Simulation summary

the reaction Co(CH2CHCH2)(CO)3* → Co(CH2CHCH)(CO)3* + H* on Si-terminated CoSi2(111) precovered with 2.7 N(CH3)2 per nm², 1.49 nm² cell | harmonic transition-state theory on optB88-vdW//rev-vdW-DF2 (remark: the same calculation in rev-vdW-DF2 missed its lab check on clean surfaces' barriers; any barrier to entering the layer is left out; may be too fast, as any rise to the separated fragments isn't counted) | log10 of the unblocked reaction probability per gas-surface encounter at 300 °C (no blocking by the layer): -0.6